Computed values

gaseous Ga2(dmae)2Cl4 in the saturated vapor over solid Ga2(dmae)2Cl4, molecular crystal, space group P21/c, 2 formula units per primitive cell; r2SCAN-D4//rev-vdW-DF2 (remark: the same calculation in rev-vdW-DF2 missed its lab check on differences between like compounds; melting and decomposition are ignored; this method overstates metal-organics' vapor pressures, on average over tenfold); mole fraction (at the temperature where the vapor pressure is 1 Torr) 0.85